DFT results

Formula	Symmetry	Functional	Result
Sm3WO9B	P63	r2SCAN	mean Bader basin volume (Sm) 14.9 Å³; mean Bader basin volume (W) 8.9 Å³; mean Bader basin volume (B) 1.4 Å³; mean Bader basin volume (O) 13.3 Å³
Ru2LaCaSi4	Pm	r2SCAN	mean Bader basin volume (Ca) 13.5 Å³; mean Bader basin volume (La) 21.3 Å³; mean Bader basin volume (Ru) 21.1 Å³; mean Bader basin volume (Si) 18.0 Å³
MnZn4Te4Se	I-4	r2SCAN+rVV10	mean Bader basin volume (Zn) 16.3 Å³; mean Bader basin volume (Mn) 16.9 Å³; mean Bader basin volume (Te) 40.1 Å³; mean Bader basin volume (Se) 31.8 Å³
Ga8Mg3	C2/m	r2SCAN	mean Bader basin volume (Mg) 6.9 Å³; mean Bader basin volume (Ga) 22.6 Å³
In2GeS	I-42d	r2SCAN+rVV10	mean Bader basin volume (In) 24.4 Å³; mean Bader basin volume (Ge) 30.0 Å³; mean Bader basin volume (S) 30.7 Å³
TiLa3O6	Cmc21	r2SCAN+U	mean Bader basin volume (La) 19.0 Å³; mean Bader basin volume (Ti) 10.6 Å³; mean Bader basin volume (O) 15.7 Å³
ZrSc2N2	Immm	r2SCAN	mean Bader basin volume (Sc) 10.9 Å³; mean Bader basin volume (Zr) 21.0 Å³; mean Bader basin volume (N) 14.1 Å³
CaGa2Al2	P4/nmm	r2SCAN	mean Bader basin volume (Ca) 14.9 Å³; mean Bader basin volume (Ga) 29.6 Å³; mean Bader basin volume (Al) 13.2 Å³
USrK2Te4	P2/m	r2SCAN+rVV10	mean Bader basin volume (K) 22.8 Å³; mean Bader basin volume (Sr) 20.3 Å³; mean Bader basin volume (U) 23.4 Å³; mean Bader basin volume (Te) 52.8 Å³
La2Br5Cl	Pm	r2SCAN+rVV10	mean Bader basin volume (La) 20.5 Å³; mean Bader basin volume (Br) 33.0 Å³; mean Bader basin volume (Cl) 27.8 Å³
HfVCu2Ge4	P4mm	r2SCAN	mean Bader basin volume (Hf) 13.8 Å³; mean Bader basin volume (V) 11.0 Å³; mean Bader basin volume (Cu) 12.4 Å³; mean Bader basin volume (Ge) 17.7 Å³
BiPd2Ca	Pmmn	r2SCAN	mean Bader basin volume (Ca) 13.7 Å³; mean Bader basin volume (Pd) 22.4 Å³; mean Bader basin volume (Bi) 28.1 Å³
Ba4RhAg2	C2/m	r2SCAN	mean Bader basin volume (Ba) 38.5 Å³; mean Bader basin volume (Rh) 41.8 Å³; mean Bader basin volume (Ag) 37.9 Å³
ScRbO2	R-3m	r2SCAN	mean Bader basin volume (Rb) 20.5 Å³; mean Bader basin volume (Sc) 8.7 Å³; mean Bader basin volume (O) 14.7 Å³
Al2Fe3Ge3	P-1	r2SCAN	mean Bader basin volume (Fe) 14.8 Å³; mean Bader basin volume (Al) 7.6 Å³; mean Bader basin volume (Ge) 16.1 Å³
V6InSi	Pm-3	r2SCAN	mean Bader basin volume (V) 12.3 Å³; mean Bader basin volume (In) 20.3 Å³; mean Bader basin volume (Si) 18.5 Å³
Rh3PtB	C2/m	r2SCAN	mean Bader basin volume (Rh) 14.3 Å³; mean Bader basin volume (Pt) 16.3 Å³; mean Bader basin volume (B) 5.7 Å³
SnCrRbCl6	P312	r2SCAN+U+rVV10	mean Bader basin volume (Rb) 28.6 Å³; mean Bader basin volume (Cr) 9.2 Å³; mean Bader basin volume (Sn) 22.8 Å³; mean Bader basin volume (Cl) 33.0 Å³
PtY6Se2S3	C2/m	r2SCAN	mean Bader basin volume (Y) 15.5 Å³; mean Bader basin volume (Pt) 34.7 Å³; mean Bader basin volume (Se) 30.9 Å³; mean Bader basin volume (S) 28.0 Å³
MnAsO4·H2O	C2/c	r2SCAN+U	mean Bader basin volume (Mn) 8.2 Å³; mean Bader basin volume (H) 1.6 Å³; mean Bader basin volume (As) 7.5 Å³; mean Bader basin volume (O) 15.4 Å³
Ga9Cu11	P2/m	r2SCAN	mean Bader basin volume (Cu) 12.7 Å³; mean Bader basin volume (Ga) 14.9 Å³
C16H16BrNO4	Cc	r2SCAN+rVV10	mean Bader basin volume (C) 9.7 Å³; mean Bader basin volume (H) 6.1 Å³; mean Bader basin volume (O) 14.7 Å³; mean Bader basin volume (N) 13.4 Å³; mean Bader basin volume (Br) 35.3 Å³
CuTb3SiSe7	P63	r2SCAN	mean Bader basin volume (Tb) 17.0 Å³; mean Bader basin volume (Cu) 14.1 Å³; mean Bader basin volume (Si) 7.8 Å³; mean Bader basin volume (Se) 29.3 Å³
YCo2RhB2	Cmmm	r2SCAN	mean Bader basin volume (Y) 13.3 Å³; mean Bader basin volume (Co) 11.5 Å³; mean Bader basin volume (Rh) 15.9 Å³; mean Bader basin volume (B) 8.5 Å³